Calculated properties

| Crystal | Space group | Case | Theory | Result | observed |
|---|---|---|---|---|---|
| HfTiSi4 | Pm | - | DFT-PBEsol | lattice parameter a 3.583 angstrom; b 3.594 angstrom; lattice constant c 7.181 angstrom; density ρ 6.279 g/cm^3; mean NN distance 2.519 angstrom; Hf–neighbour distance averaged over the 10 closest atoms 2.756 angstrom | - |
| B2 CoSi | - | - | DFT-PBE | lattice parameter a 2.784 angstrom; density ρ 6.694 g/cm^3; mean NN distance 2.411 angstrom; separation of the closest pair of atoms 2.411 angstrom | CoSi (cubic, P213): density = 6.65 g/cm³ |
| mercury zinc telluride HgZn7Te8 | #6 | boron-for-zinc substitution (site 7 of 7), 14.3% B doping | DFT-PBEsol | lattice parameter a 7.280 angstrom; b 4.411 angstrom; lattice constant c 14.05 angstrom; average distance from the dopant site to its 4 nearest neighbors 2.398 angstrom; relative variation of the volume per atom -3.766 % | - |
| zirconium tin selenide ZrSnSe4 | #164 | - | PBE+D3(BJ) | lattice parameter a 3.786 angstrom; lattice constant c 12.10 angstrom | - |